Task: estimate the PBEsol ΔSCF on r2SCAN+rVV10 geometries result for a surface Ti atom (bonded to 8 Si, and to Cl of the adsorbate; 0.1 Å above the adsorbate-free surface's top heavy atom; one of 2 alike) beside intact adsorbed TaCl5 on pristine C54 TiSi2(001) (coverage = 0.64/nm2) (remark: its lab check passed, but had no case like this; the thin slab distorts; the surface is metastable, as it has a lower form; its calibration, in a metal, may not carry over; at best metastable, as a reacted form is lower).
Answer: core-level Ti 2p3/2 binding energy (from the Fermi level, calibrated to one measured line) 454.01 eV

Q: What does DFT-LDA give for wurtzite-structure GaN with 16.7% of its cation sites occupied by Y ((0001) growth plane, +1% biaxial strain, one quasi-random Ga40Y8N48 simulation cell, free of domain walls) (remark: not checked against measurements)?
A: The elastic constant C11 is 280 GPa, the elastic constant C12 is 127 GPa, the elastic constant C13 is 113 GPa, the elastic constant C33 is 268 GPa and the elastic constant C44 is 79 GPa.